Simulation summary

When an Al atom occupying a Si lattice site adjacent to a N atom occupying an O lattice site (AlSi–NO) in alpha-quartz O₂Si (P3₂21) (energetically preferred configuration in each charge state) is calculated with DD-r2SCAN (remark: the supercell may bias an open shell's anisotropy; not checked against measurements), the formation energy sensitivity to equibiaxial tensile strain in the (001) plane for the defect with charge 0, ∂E_form/∂ε is -66 meV/%, the strain sensitivity of the defect formation energy under [100] uniaxial tensile stress, signed minimum over orientations (q = 0) is -54 meV/% and the dE_f/dε for uniaxial stress ∥ [100] (ε > 0 in tension, q = 0, max. over orientations) is 4 meV/%.

We ran HSE06 on Sc on Zr's site next to Ta on Zr's site in monoclinic ZrO2 (P21/c) (in its lowest form at each charge) (remark: the supercell may bias an open shell's anisotropy; not checked against measurements) and found that its ∂E^f/∂ε_biax, (001) plane, tensile ε > 0, q = -1, E_F = VBM is 12 meV/% and its dE^f/dε under [100] uniaxial tension, charge state -1, E_F = E_V is -26 meV/%.

When a Rh atom occupying a Sn lattice site (RhSn) in rutile O₂Sn (energetically preferred configuration in each charge state) is calculated with DD-r2SCAN (remark: the supercell may bias an open shell's anisotropy; not checked against measurements), the ∂E^f/∂ε_biax, (001) plane, tensile ε > 0, q = +1, E_F = VBM is 116 meV/% and the dE^f/dε under [100] uniaxial tension, charge state +1, E_F = E_V is 23 meV/%.

We ran HSE06 on a N atom occupying an O lattice site adjacent to a Zn atom occupying an Al lattice site (NO–ZnAl) in alpha-Al₂O₃ (R-3c) (energetically preferred configuration in each charge state) (remark: the supercell may bias an open shell's anisotropy; not checked against measurements) and found that its ∂E^f/∂ε_biax, (001) plane, tensile ε > 0, q = -1, E_F = VBM is -303 meV/%, its dE_f/dε for uniaxial stress ∥ [100] (ε > 0 in tension, q = -1, E_F = E_VBM, min. over orientations) is -108 meV/% and its strain coefficient of the formation energy (tension positive) for uniaxial loading along [100] with free lateral relaxation, most positive over orientations, charge -1, Fermi level at E_V is -104 meV/%.